Calculated properties

We ran PBE on InSc5N6 (Cmmm, orthorhombic) ((100) in-plane biaxial strain of -1%) and found that its harmonic average of the effective mass of holes over crystal directions is 0.343 mₑ, its ΔE vs. the undeformed cell is 3.158 meV atom⁻¹ and its average in-plane stress (tensile positive) is -4.168 GPa.
We ran PBEsol on SiSb (Fm-3m) and found that its calculated E_gap is 0.0 eV.